gas-phase reaction HfCl4 + Si(OSiH3)3 → HfCl3 + SiCl(OSiH3)3, second reactant: a molecular model of an E′ centre, which is a threefold Si with an unpaired electron; surface modeled: silica by CCSD(T)//ωB97X-D3(BJ) (remark: not checked against measurements; strong spin-orbit coupling is left out) → ΔH_r(T = 298 K) 1.5 kJ/mol
Ir(CH2CHCH2)(CH2CHCH) adsorbate on IrSi(011) with Si termination, indexed with axes b < a < c by RPBE//rev-vdW-DF2 (remark: the same calculation in rev-vdW-DF2 missed its lab check) → ΔE_f (vs. Ir(s), CH4(g), H2(g)) 7.08 eV
amorphous In-Ga mixed oxide with a molar In-to-Ga ratio of 1:2, O atom (bonded to 2 In and 1 Ga at 1.88 to 2.33 Å), defect-free, quenched sample 2 by r2SCAN (remark: such values missed their lab check; a learned potential made the glass; the sign means little, as η is near 1) → ¹⁷O C_Q 4.83 MHz, quadrupolar asymmetry parameter η_Q 0.92
Mo3Si (#223), unsupported (100) film with a thickness of 0.67 nm, made, 5 atomic layers, both faces Mo/Si-terminated, 300 K, current along the more conductive in-plane <100> axis by RPBE on rescaled r2SCAN geometries (remark: not checked against measurements) → ballistic conductance per unit width for a Fermi level shift of -0.2 eV 7.27 G₀/nm, ballistic conductance per unit width for a Fermi level shift of -0.1 eV 8.88 G₀/nm, ballistic conductance per unit width for a Fermi level shift of +0.1 eV 8.00 G₀/nm, ballistic conductance per unit width for a Fermi level shift of +0.2 eV 8.35 G₀/nm
HfRhGe (#62), r2SCAN structure, axes b < a < c by HSE06 + Boltzmann transport with a constant mean free path (remark: the same calculation in r2SCAN missed its lab check) → low-field ordinary Hall constant at 295 K for a field applied along the a direction (positive if hole-like) -1.62 ×10⁻¹⁰ m³/C, low-field Hall coefficient R_0 for H ∥ b at T = 295 K 2.31 ×10⁻¹⁰ m³/C, initial slope dρ_H/dB of the ordinary Hall resistivity at 295 K for B ∥ c (negative if electron-like) 1.17 ×10⁻¹⁰ m³/C, ordinary Hall coefficient R_0 in the weak-field limit at 295 K, averaged over directions (negative for electron-like carriers) 0.618 ×10⁻¹⁰ m³/C
reaction GeH3(OH)(g) + e⁻ → GeH3⁺(g) + OH(g) + 2e⁻ by r2SCAN-D4//ωB97X-D3(BJ) (remark: not checked against measurements) → thermodynamic energy threshold E_thr at 0 K 12.22 eV
the reaction CO2* → CO* + O* on Si-terminated tetragonal WSi2(112) by optB88-vdW//rev-vdW-DF2 (remark: the same calculation in rev-vdW-DF2 missed its lab check) → E_TS − E_IS, with the adsorbed reactant as initial state 0.59 eV, E_TS relative to the gas-phase reactant -0.37 eV
reaction Ru(C6H6)(chd)* → Ru(chd)* + C6H6* on Ru(0001) precovered with 7.5 O per nm², 1.59 nm² cell, chd: 1,3-cyclohexadiene by RPBE//rev-vdW-DF2 (remark: the clean surface's value is doubtful; DFT didn't follow the whole path; the saddle is mainly another motion than the bond's breaking) → E_TS(covered) − E_TS(clean), both relative to the gas phase 0.39 eV
periclase (MgO), Ge incorporated on the Mg sublattice, neutral, 1e20 defects/cm³ by PBEsol (partly with r2SCAN force constants) + T-matrix and Boltzmann transport (remark: the same calculation in r2SCAN missed its lab check) → average defect scattering rate of 2 THz phonons from the force-constant difference alone 0.14 ns⁻¹, average defect scattering rate of 3 THz phonons from the force-constant difference alone 0.75 ns⁻¹, average defect scattering rate of 4 THz phonons from the force-constant difference alone 2.7 ns⁻¹, average defect scattering rate of 6 THz phonons from the force-constant difference alone 30 ns⁻¹, average defect scattering rate of 8 THz phonons from the force-constant difference alone 100 ns⁻¹, average defect scattering rate of 12 THz phonons from the force-constant difference alone 120 ns⁻¹
an isolated pair of neutral K and Bi atoms, lowest electronic state found, relative to the separate atoms by scalar-relativistic CCSD(T) (remark: not checked against measurements) → potential energy of interaction with the atoms 0.4 Å apart 4241.2 eV, potential energy of interaction with the atoms 0.45 Å apart 3017.1 eV, potential energy of interaction with the atoms 0.5 Å apart 2211.4 eV, potential energy of interaction with the atoms 0.6 Å apart 1270.4 eV, potential energy of interaction with the atoms 0.7 Å apart 754.7 eV, potential energy of interaction with the atoms 0.8 Å apart 466.6 eV
CuAl2 (#140), interstitial O by PBEsol (remark: not checked against measurements) → ΔE_f relative to the most stable O site (Cu-rich limit set by E_f = 0 for a native defect) 0.00 eV, ΔE_f relative to the most stable O site (Al-rich limit set by E_f = 0 for a native defect) 0.00 eV, formation energy relative to the most stable O site, at the midpoint of the chemical potential range 0.00 eV
electron-induced dipolar dissociation of gaseous SnCl2I2 into I⁻ and SnCl2I⁺ by B2GP-PLYP-D3(BJ)//ωB97X-D3(BJ) (remark: not checked against measurements) → thermodynamic energy threshold E_thr at 0 K 7.74 eV
Tl (P63/mmc), r2SCAN structure by PBEsol + Boltzmann transport with a constant mean free path (remark: the same calculation in r2SCAN missed its lab check) → low-field ordinary Hall constant at 295 K for a field applied along the a direction (positive if hole-like) -1.11 ×10⁻¹⁰ m³/C, initial slope dρ_H/dB of the ordinary Hall resistivity at 295 K for B ∥ c (negative if electron-like) -1.59 ×10⁻¹⁰ m³/C, ordinary Hall coefficient R_0 in the weak-field limit at 295 K, averaged over directions (negative for electron-like carriers) -1.27 ×10⁻¹⁰ m³/C
isolated neutral Ne–Rb atom pair, lowest electronic state found by scalar-relativistic r2SCAN → HOMO energy at 1.8 Å -2.35 eV, HOMO energy at 2 Å -2.35 eV, HOMO energy at 2.2 Å -2.36 eV, HOMO energy at 2.4 Å -2.37 eV, HOMO energy at 2.6 Å -2.38 eV, HOMO energy at 2.8 Å -2.40 eV
amorphous InGaZnO4 (cooled at 3 K/ps), O atom (bonded to 2 In and 1 Zn; 2.99 Å from the defect) at an O vacancy holding one H (charge +1; as H on metal; the missing O was bonded to 1 In, 1 Ga and 2 Zn; nearest metals Ga at 1.9 Å, Zn at 2.1 Å, Zn at 2.5 Å, In at 2.6 Å and Ga at 3.5 Å) by r2SCAN (remark: not checked against measurements; a learned potential made the glass; without the cell's charged background, about 0.2 eV higher per unit of positive charge; with the core hole its sign may differ) → initial-state O 1s core-level binding energy shift relative to the O average in the defect-free film -0.35 eV, O 1s binding energy shift in the initial-state approximation, relative to the same atom without the defect 0.09 eV
clean Si(001)-2×1 with a single Ga atom at the nearest non-bonded equivalent surface site, reaction PH3(g) → PH2* + H* (dissociative adsorption) at the two atoms of one dimer (bare Si and bare Si), 2.36 nm² cell by rev-vdW-DF2//r2SCAN+rVV10 (remark: not checked against measurements; the adsorbed state is at another site) → adsorption energy of the reactant before it reacts (negative values mean binding) -1.14 eV